DFT results

According to DFT-r2SCAN, Sc2MgRh4Zn in R-3m has a ⟨q_Bader⟩(Sc) of 1.58 e, a ⟨q_Bader⟩(Mg) of 1.58 e, a ⟨q_Bader⟩(Rh) of -1.25 e and a ⟨q_Bader⟩(Zn) of 0.26 e.

According to r2SCAN+rVV10, CdZnSe2 in Cm, No. 8 has a ⟨q_Bader⟩(Cd) of 0.80 e, a ⟨q_Bader⟩(Zn) of 0.83 e and a ⟨q_Bader⟩(Se) of -0.82 e.

At the DFT-r2SCAN level, Hf2TiInC in P4/mmm shows a ⟨q_Bader⟩(Hf) of 1.35 e, a ⟨q_Bader⟩(Ti) of 1.21 e, a ⟨q_Bader⟩(In) of -1.49 e and a ⟨q_Bader⟩(C) of -2.42 e.

According to DFT-r2SCAN, PrRhZn in Pnma has a ⟨q_Bader⟩(Pr) of 1.40 e, a ⟨q_Bader⟩(Rh) of -1.32 e and a ⟨q_Bader⟩(Zn) of -0.08 e.

According to DFT-r2SCAN, Sr3Pt2Ga4 in C2/m, No. 12 has a ⟨q_Bader⟩(Sr) of 1.40 e, a ⟨q_Bader⟩(Pt) of -1.49 e and a ⟨q_Bader⟩(Ga) of -0.31 e.

At the DFT-r2SCAN level, Zn4GaAl5 in C2/m shows a ⟨q_Bader⟩(Zn) of -0.49 e, a ⟨q_Bader⟩(Ga) of -0.73 e and a ⟨q_Bader⟩(Al) of 0.54 e.

At the DFT-r2SCAN level, K4I2O9 in P63/mmc, No. 194 shows a ⟨q_Bader⟩(K) of 0.89 e, a ⟨q_Bader⟩(I) of 3.51 e and a ⟨q_Bader⟩(O) of -1.18 e.

According to DFT-r2SCAN, Cu8Au4Ga in Pmm2 has a ⟨q_Bader⟩(Cu) of 0.18 e, a ⟨q_Bader⟩(Au) of -0.46 e and a ⟨q_Bader⟩(Ga) of 0.36 e.

According to DFT-r2SCAN, SrZnGe2O6 in C2/c has a ⟨q_Bader⟩(Sr) of 1.65 e, a ⟨q_Bader⟩(Zn) of 1.34 e, a ⟨q_Bader⟩(Ge) of 2.50 e and a ⟨q_Bader⟩(O) of -1.33 e.

At the DFT-r2SCAN level, IrCu8 in I4/mmm, No. 139 shows a ⟨q_Bader⟩(Ir) of -0.66 e and a ⟨q_Bader⟩(Cu) of 0.08 e.

According to DFT-r2SCAN, Ba6NiIn2 in P21/c, No. 14 has a ⟨q_Bader⟩(Ba) of 0.94 e, a ⟨q_Bader⟩(Ni) of -1.40 e and a ⟨q_Bader⟩(In) of -2.00 e.

According to r2SCAN+rVV10, Cd4TeSeS2 in I-42m, No. 121 has a ⟨q_Bader⟩(Cd) of 0.82 e, a ⟨q_Bader⟩(Te) of -0.61 e, a ⟨q_Bader⟩(Se) of -0.82 e and a ⟨q_Bader⟩(S) of -0.93 e.